fluorinated (-111) surface of monoclinic HfO2 with 18.3 F atoms per nm², surface Hf atom (bonded to 3 O and 4 F, and to O of the adsorbate; 2.1 Å below the adsorbate-free surface's top heavy atom) beside intact adsorbed HCOOH, surface concentration Γ = 0.76 nm⁻²; r2SCAN ΔSCF on r2SCAN+rVV10 geometries (remark: its lab check passed, but had no case like this; the surface is metastable, as it has a lower form; its calibration, in a metal, may not carry over; a bond of the surface opens; less sure for a transition metal in a compound); Hf 4f7/2 BE (vs. E_vac of the adsorbate-free surface, one-point calibration to experiment): 24.88 eV